When trigonal Mo$_{3}$TiS$_{5}$Te$_{3}$ (space group No. 156) is calculated with HSE06+D3(BJ), the formation enthalpy is -0.83 eV per atom.
Measurements on BeSe (zincblende, F-43m) find a smallest direct gap of 5.5 eV (direct gap at zone centre). When wurtzite BeSe is calculated with DD-r2SCANH, the calculated lowest direct band-gap energy E$_{dir}$ is 5.557 eV.
When MgScZnSn (space group F-43m) is calculated with DFT-r2SCAN (remark: without LO-TO splitting), the highest optical phonon frequency at Γ is 205 1/cm.
When Mg4Zn2In (space group R-3m) is calculated with r2SCAN+SOC, the calculated energy band gap is 0.00 eV.
When orthorhombic AlVNb$_{2}$N$_{2}$ (space group No. 44) is calculated with DFT-r2SCAN, the volume per atom is 12.5 Å³/atom.
We ran r2SCAN+D3(BJ) on trigonal PtTiS$_{2}$Se$_{2}$ (space group No. 164) (at a pressure of 4.5 GPa) and found that its a-axis lattice constant is 3.503 Å, its c lattice constant is 10.43 Å, its density ρ is 6.966 g/cc, its mean distance to the closest neighbouring atom is 2.446 Å, its distance from selenium to the closest atom in its first coordination shell is 2.525 Å and its longest Se–neighbour distance in the first coordination sphere is 2.525 Å.
When B7As2Sb5 (space group R3m) is calculated with DFT-PBEsol (remark: doubtful), the average electronic part of the relative permittivity is 11.12 and the n$_{∞}$ (orientational average) is 3.334.
We ran DFT-PBEsol on TiIr3 (space group P63/mmc) and found that its K$_{0}$ is 320 GPa.